Calculated properties

Task: estimate the r2SCAN result for a-Zr-Cu (33 at.% Cu, balance Zr) (remark: a learned potential made the glass; not converged).
Answer: thermopower at 300 K 1.2 uV/K

Task: estimate the r2SCAN result for a-Ni-Nb-Mo (31 at.% Nb and 9 at.% Mo, balance Ni) (remark: a learned potential made the glass; not converged).
Answer: thermopower at 300 K 1.9 uV/K

Task: estimate the r2SCAN result for a-W-B-Nb (38 at.% B and 12 at.% Nb, balance W) (remark: a learned potential made the glass; not converged).
Answer: thermopower at 300 K 0.1 uV/K

Task: estimate the r2SCAN result for a-Zr-Si (27 at.% Si, balance Zr) (remark: a learned potential made the glass; not converged).
Answer: thermopower at 300 K 1.9 uV/K

Q: What does r2SCAN give for a-Ti-Si-Cu (32 at.% Si and 15 at.% Cu, balance Ti) (remark: a learned potential made the glass; not converged)?
A: The thermopower at 300 K is 2.4 uV/K.

Q: What does r2SCAN give for amorphous W77Zr13B10 (remark: a learned potential made the glass; not converged)?
A: The thermopower at 300 K is 1.4 uV/K.

Task: estimate the r2SCAN result for melt-quenched amorphous N-Ta-Si (36 at.% Ta and 14 at.% Si, balance N) (remark: a learned potential made the glass; not converged).
Answer: thermopower at 300 K -10.3 uV/K

Q: What does r2SCAN give for amorphous Mo62B28Si10 (remark: a learned potential made the glass; not converged)?
A: The thermopower at 300 K is -2.7 uV/K.

Task: estimate the r2SCAN result for amorphous Mo65Ni35 (remark: a learned potential made the glass; not converged).
Answer: thermopower at 300 K 1.1 uV/K

Q: What does r2SCAN give for a-Ti-Cu-B (33 at.% Cu and 10 at.% B, balance Ti) (remark: a learned potential made the glass; not converged)?
A: The thermopower at 300 K is 0.5 uV/K.

Q: What does r2SCAN give for a-Zr-Ta-Si (25 at.% Ta and 20 at.% Si, balance Zr) (remark: a learned potential made the glass; not converged)?
A: The thermopower at 300 K is 0.5 uV/K.

Q: What does r2SCAN give for a-Mo-W (43 at.% W, balance Mo) (remark: a learned potential made the glass; some cells are partly ordered; not converged)?
A: The thermopower at 300 K is 0.0 uV/K.